DFT results

Within r²SCAN, a neutral vacancy on the platinum sublattice (V_Pt) in Pt2BiSb in P-6m2, no. 187 (32-atom cell) is found to have a mean outward shift of the defect site's first shell of neighbours of -0.058 Å and a largest shift of a host atom of 0.325 Å.
A neutral vacancy on the bismuth sublattice (V_Bi) (site 1 of 2) in MnBi2GeS6 in R3, no. 146 (30-atom cell) was studied in r²SCAN (remark: not the ground state; doubtful: the cells may differ in a second way, such as a distortion that only some of them made, so their differences needn't come from the stated change), where its mean outward shift of the defect site's first shell of neighbours equals -0.127 Å and its largest shift of a host atom equals 2.881 Å.
A neutral vacancy on the hafnium sublattice (V_Hf) (site 1 of 2) in Hf4Ta2Al3C3 in C2/c, no. 15 (24-atom cell) was studied in r²SCAN, where its mean outward shift of the defect site's first shell of neighbours equals 0.061 Å and its largest shift of a host atom equals 0.605 Å.
A neutral vacancy on the scandium sublattice (V_Sc) in Mg2Sc2Ag3Zn in P-4m2, no. 115 (32-atom cell) was studied in r²SCAN, where its mean outward shift of the defect site's first shell of neighbours equals -0.191 Å and its largest shift of a host atom equals 0.340 Å.
A neutral B vacancy (site 5 of 5) in AlB5P5As in Pm (24-atom cell) was studied in r²SCAN, where its mean outward shift of the defect site's first shell of neighbours equals 0.017 Å and its largest shift of a host atom equals 0.244 Å.
A neutral Zn vacancy (13-fold site) in Pt5Zn6 in Immm (33-atom cell) was studied in r²SCAN, where its mean outward shift of the defect site's first shell of neighbours equals -0.032 Å and its largest shift of a host atom equals 0.088 Å.
A neutral Ga-on-Zn antisite (next to 2 Ga and 1 Zn) in Ba3Zn4Ga2 in C2/m (27-atom cell) was studied in r²SCAN, where its mean outward shift of the defect site's first shell of neighbours equals -0.038 Å and its largest shift of a host atom equals 0.064 Å.
Within r²SCAN, a neutral Cr vacancy in MoCr4 in I4/m (25-atom cell) is found to have a mean outward shift of the defect site's first shell of neighbours of -0.008 Å and a largest shift of a host atom of 0.063 Å.
Within r²SCAN, a neutral vacancy on the tin sublattice (V_Sn) (site 2 of 3) in InAuNiSn in P3m1, no. 156 (36-atom cell) is found to have a mean outward shift of the defect site's first shell of neighbours of 0.070 Å and a largest shift of a host atom of 0.145 Å.
Within r²SCAN, a neutral Al-on-Mn antisite (site 2 of 2) in Mn4CuAl5 in P4/mmm (40-atom cell) is found to have a mean outward shift of the defect site's first shell of neighbours of 0.054 Å and a largest shift of a host atom of 0.099 Å.
A neutral vacancy on the rhodium sublattice (V_Rh) in SrRhSn in P4/nmm, no. 129 (24-atom cell) was studied in r²SCAN, where its mean outward shift of the defect site's first shell of neighbours equals -0.158 Å and its largest shift of a host atom equals 0.193 Å.
Within r²SCAN, a neutral vacancy on the nitrogen sublattice (V_N) in Ti4BN2 in Cmcm, no. 63 (42-atom cell) is found to have a mean outward shift of the defect site's first shell of neighbours of 0.054 Å and a largest shift of a host atom of 0.097 Å.
Neutral calcium on the silicon site (Ca_Si) (site 2 of 3) in Ca2RuPt3Si4 in P-4m2, no. 115 (40-atom cell) was studied in r²SCAN, where its mean outward shift of the defect site's first shell of neighbours equals 0.258 Å and its largest shift of a host atom equals 0.265 Å.
Within r²SCAN, a neutral vacancy on the nitrogen sublattice (V_N) (site 1 of 2) in Al2NP in P3m1, no. 156 (32-atom cell) is found to have a mean outward shift of the defect site's first shell of neighbours of 0.055 Å and a largest shift of a host atom of 0.223 Å.
A neutral Ca-on-Mg antisite in CaMg2Cu4 in I4/mmm (28-atom cell) was studied in r²SCAN, where its mean outward shift of the defect site's first shell of neighbours equals 0.144 Å and its largest shift of a host atom equals 0.257 Å.
A neutral vacancy on the zinc sublattice (V_Zn) in HgZnSTe in I212121, no. 24 (32-atom cell) was studied in HSE06 (remark: doubtful: the result may have an error that comes from the set-up or the analysis), where its mean outward shift of the defect site's first shell of neighbours equals 0.202 Å.
A neutral vacancy on the germanium sublattice (V_Ge) in Rh2Ga2Ge in P-3m1, no. 164 (30-atom cell) was studied in r²SCAN, where its mean outward shift of the defect site's first shell of neighbours equals 0.030 Å and its largest shift of a host atom equals 0.097 Å.
Neutral germanium on the tin site (Ge_Sn) in Yb2SnGe2 in P4/mbm, no. 127 (30-atom cell) was studied in r²SCAN, where its mean outward shift of the defect site's first shell of neighbours equals -0.054 Å and its largest shift of a host atom equals 0.057 Å.
A neutral vacancy on the scandium sublattice (V_Sc) (site 4 of 4) in Sc4In2AlN7 in Cm, no. 8 (42-atom cell) was studied in r²SCAN, where its mean outward shift of the defect site's first shell of neighbours equals 0.150 Å and its largest shift of a host atom equals 0.171 Å.
Within r2SCAN+D3(BJ), neutral selenium on the tungsten site (Se_W) in WVS3Se in Imm2, no. 44 (24-atom cell) is found to have a mean outward shift of the defect site's first shell of neighbours of 0.082 Å and a largest shift of a host atom of 0.126 Å.
A neutral Pt vacancy (site 4 of 4) in Pt4NiCuAl9 in P1 (45-atom cell) was studied in r²SCAN, where its mean outward shift of the defect site's first shell of neighbours equals -0.014 Å and its largest shift of a host atom equals 0.049 Å.
Neutral tungsten on the molybdenum site (W_Mo) in TaW4Mo in P21/m, no. 11 (24-atom cell) was studied in r²SCAN, where its mean outward shift of the defect site's first shell of neighbours equals 0.004 Å and its largest shift of a host atom equals 0.008 Å.
Neutral tin on the calcium site (Sn_Ca) (site 1 of 2) in Ca2SnBiO6 in R3, no. 146 (30-atom cell) was studied in r²SCAN, where its mean outward shift of the defect site's first shell of neighbours equals -0.259 Å and its largest shift of a host atom equals 0.508 Å.
A neutral vacancy on the lead sublattice (V_Pb) (next to 4 S and 2 Se) in PbSnSSe in P2/m, no. 10 (32-atom cell) was studied in r²SCAN, where its mean outward shift of the defect site's first shell of neighbours equals 0.088 Å and its largest shift of a host atom equals 0.217 Å.
A neutral vacancy on the aluminum sublattice (V_Al) in Ca2RhAl3 in R-3m, no. 166 (24-atom cell) was studied in r²SCAN, where its mean outward shift of the defect site's first shell of neighbours equals 0.070 Å and its largest shift of a host atom equals 0.191 Å.
Within r²SCAN, a neutral vacancy on the gold sublattice (V_Au) in Ca4PdAu2Ag in R-3m, no. 166 (32-atom cell) is found to have a mean outward shift of the defect site's first shell of neighbours of 0.011 Å and a largest shift of a host atom of 0.045 Å.
Within r²SCAN, a neutral vacancy on the germanium sublattice (V_Ge) (6-fold site) in IrPtGe2 in P21/m, no. 11 (32-atom cell) is found to have a mean outward shift of the defect site's first shell of neighbours of 0.018 Å and a largest shift of a host atom of 0.117 Å.
Within r²SCAN, neutral phosphorus on the indium site (P_In) (next to 2 As and 2 P) in In3Ga3P4As2 in Pmm2, no. 25 (24-atom cell) is found to have a mean outward shift of the defect site's first shell of neighbours of -0.137 Å and a largest shift of a host atom of 0.386 Å.
Within r²SCAN, neutral cadmium on the tellurium site (Cd_Te) (site 3 of 6) in MgCd2Zn3Te6 in Pmm2, no. 25 (24-atom cell) is found to have a mean outward shift of the defect site's first shell of neighbours of 0.022 Å and a largest shift of a host atom of 0.065 Å.
A neutral Ti vacancy in TiPd3 in I4/mmm (32-atom cell) was studied in r²SCAN, where its mean outward shift of the defect site's first shell of neighbours equals 0.002 Å and its largest shift of a host atom equals 0.015 Å.
Within r2SCAN+D3(BJ), a neutral S vacancy (site 1 of 4) in S in P212121 (32-atom cell) is found to have a mean outward shift of the defect site's first shell of neighbours of -0.893 Å and a largest shift of a host atom of 1.573 Å.
A neutral vacancy on the barium sublattice (V_Ba) (site 1 of 2) in 6H-BaFeO3 (30-atom cell) was studied in r²SCAN, where its mean outward shift of the defect site's first shell of neighbours equals 0.016 Å and its largest shift of a host atom equals 0.197 Å.